Calculated properties

mBJ gives ordered Sn₀.₂Si₀.₈C (space group I-4m2, tetragonal) an electron band mass of 0.33 m0. PBEsol gives NaAgCdSiTe₄ (space group I-4, tetragonal) an electron band mass of 0.12 m0.